Crystal	Space group	Case	Method	Remark	Result
alpha-Al2O3	R-3c	complex formed by a carbon dopant on an aluminum site and a magnesium dopant on an aluminum site, charge -1, spin 1/2, about C1 symmetry, nucleus: C with 3 O at 1.37 to 1.41 Å, part of the defect and with the most spin	HSE06 hybrid DFT	-	principal ¹³C hyperfine coupling constant of smallest magnitude 447 MHz; middle principal component of the carbon-13 HFC tensor (ordered by magnitude) 448 MHz; principal ¹³C hyperfine coupling constant of largest magnitude 694 MHz; core-polarization contribution to the ¹³C isotropic hyperfine coupling constant -87.2 MHz
amorphous In2O3 (a-In2O3)	-	O atom (bonded to 4 In at 2.09 to 2.34 Å), sample 7, generated by quenching, no defect introduced	r²SCAN with semicore states	such values missed their lab check; a learned potential made the glass	¹⁷O C_Q -2.07 MHz
β-ZrF4(100) plus one ZrF4 formula unit	-	reaction Zr(OCH3)2* + F* + Si(CH3)3(OCH3)(g) → Zr(OCH3)3* + SiF(CH3)3(g) at the added Zr atom (originally bonded to 6 F), 1.54 nm^2 surface supercell	RPBE//r²SCAN+rVV10	not checked against measurements	reaction energy ΔE for taking up the ligand -0.50 eV
the reaction AlHI2* → AlI2* + H* on Al/Cu-terminated θ-CuAl2(101)	-	-	optB88-vdW//rev-vdW-DF2	the same calculation in rev-vdW-DF2 missed its lab check	activation energy from the adsorbed reactant 0.23 eV; transition-state energy relative to the gas-phase reactant -1.52 eV
adsorbate-free Ta(110)	-	Si atom (in SiH3; bonded to 3 H, and to 3 Ta of the surface) of the adsorbed product of the step SiH4 → SiH3* + H*, coverage 0.81 × 10¹⁴ cm⁻²	r²SCAN ΔSCF on r²SCAN+rVV10 geometries	not checked against measurements; the product may have lower forms	Si 2p3/2 BE shift from Si with 4 bonded H neighbors in SiH4 vapor (WF of the adsorbate-free surface added) -2.80 eV; silicon 2p3/2 chemical shift (initial-state part, relative to silicon bonded to 4 H in SiH4 vapour, after adding the work function of the surface without adsorbates) 0.97 eV; final-state (FS) term of the Si 2p3/2 CLS (ref. Si bound to 4 H in SiH4 gas, adsorbate-free surface WF added) -3.77 eV
tetragonal N2TaTi	I4_1/amd	vacancy-assisted bismuth migration, ordered alloy, substitutional on the N site, paired with a N vacancy	optB86b-vdW on r²SCAN geometries	not checked against measurements; activation energies built on it missed their lab check	activation energy for migration in the [010] direction 2.79 eV; E_m (3D), upper bound 2.86 eV; maximum saddle-point energy of the dopant-moving jumps, with the lowest dopant–vacancy pair as zero 1.55 eV
Be/Si co-doped zinc-blende AlN (16.7% Be and 16.7% Si, as fractions of cation sites)	-	fully relaxed Al32Be8Si8N48 supercell, one special quasi-random structure	DFT (PBEsol)	not checked against measurements	a-axis lattice constant 4.279 angstrom
a-InZnO (In:Zn = 2:1)	-	In atom (bonded to 5 O; to 6 O without the defect; 2.12 Å from the defect) at an O vacancy (charge 0; the missing O was bonded to 3 In and 1 Zn; nearest metals In at 1.6 Å, In at 2.1 Å, In at 2.4 Å, Zn at 2.7 Å and In at 3.7 Å)	HSE06 on r²SCAN geometries	such values missed their lab check, which had only other elements; a learned potential made the glass; it may ionize in a larger cell	QCC C_Q for In-115 199 MHz
SiF2I2* → SiFI2* + F* on Si-terminated ZrSi2(021) (c < a < b)	-	-	r²SCAN+rVV10//rev-vdW-DF2	not checked against measurements	energy of reaction with all species adsorbed separately -1.07 eV
clean monoclinic HfO2(-111) surface	-	surface Hf atom (bonded to 6 O, and to C of the adsorbate; 1.3 Å below the adsorbate-free surface's top heavy atom; one of 3 alike) beside intact adsorbed MgCp2, coverage 0.76 × 10¹⁴ cm⁻²	PBEsol ΔSCF on r²SCAN+rVV10 geometries	its lab check passed, but had no case like this; partly dissociated, with a bond stretched by over 18%; less sure for a transition metal in a compound	XPS chemical shift of Hf 4f7/2 from the substrate component 0.09 eV
P63mc 4H-SiC with 1.56% substitution of Si by O (7.6×10²⁰ cm⁻³)	-	q = 0 dopants repeated periodically, hexagonal site bonded to 4 C, r2SCAN lattice constants of the undoped host, Cₛ site symmetry, spin-orbit omitted	HSE06 on r²SCAN geometries	not checked against measurements; another form is close in energy, and other methods may prefer it	total spin moment per impurity 2 Bohr magnetons; O local moment 0.12 Bohr magnetons; magnetic moment on the nearest neighbors of O 0.78 Bohr magnetons
detachment of CH2CHCHCH2 from surface-bound Rh(CH2CHCHCH2), with both CH2CHCHCH2 and Rh staying adsorbed, on Rh(100)	-	-	optB88-vdW//rev-vdW-DF2	the same calculation in rev-vdW-DF2 missed its lab check	activation energy from the adsorbed reactant 0.29 eV
trigonal Al3Ni2	P-3m1	vacancy-assisted calcium migration, Al-site substitutional–vacancy pair, vacancy also on the Al site	r2SCAN meta-GGA	not checked against measurements; activation energies built on it missed their lab check	E_m in the (001) plane 2.94 eV; E_m (3D), upper bound 3.29 eV; maximum saddle-point energy of the dopant-moving jumps, with the lowest dopant–vacancy pair as zero 2.94 eV
transition state of the gas-phase ligand exchange SiH(N(CH3)2)3 + SiH2Cl2 → SiHCl(N(CH3)2)2 + SiH2ClN(CH3)2	-	singlet-state reaction	ωB97X-D3(BJ)	-	d(Si–N) of the forming bond 1.80 angstrom; Mayer bond order of the forming Si-N bond 0.86
amorphous InGaZnO4 (cooled at 3 K/ps)	-	O atom (bonded to 1 In and 3 Zn; 3.58 Å from the defect) at an O vacancy holding one H (charge -1; as H on metal; the missing O was bonded to 2 In and 1 Zn; nearest metals In at 1.8 Å, In at 1.9 Å, Zn at 2.2 Å, Ga at 3.3 Å and Zn at 3.5 Å)	r2SCAN meta-GGA	not checked against measurements; a learned potential made the glass; it may ionize in a larger cell; metals trap two of the electrons, and in HSE06 such forms are almost never as stable as charge +1; without the cell's charged background, about 0.2 eV higher per unit of positive charge; with the core hole its sign may differ	initial-state O 1s core-level binding energy shift relative to the O average in the defect-free film -0.27 eV; O 1s binding energy shift without final-state effects, relative to the same atom in the absence of the defect 0.02 eV
a-InGaZnO (In:Ga:Zn = 2:1:3)	-	O atom (of a hydroxyl; neighbours Zn at 2.01 Å (which has 5 O), Zn at 2.01 Å (4 O), Zn at 2.02 Å (4 O); H at 0.971 Å; 0.97 Å from the defect) at interstitial H (charge +1; as a hydroxyl; nearest metals Zn at 2.2 Å, Zn at 2.4 Å, Zn at 2.4 Å, Zn at 2.5 Å and Zn at 3.2 Å)	LAK on r²SCAN geometries	such values missed their lab check; a learned potential made the glass; includes a lasting rearrangement of the glass	¹⁷O C_Q -5.78 MHz; asymmetry parameter of the nuclear quadrupole interaction 0.24